Crystal	Symmetry	Theory	Debye temperature from elastic constants [K]
Al2Ga3InN6	C2, monoclinic	PET-OMAD-S (machine-learned potential)	592.4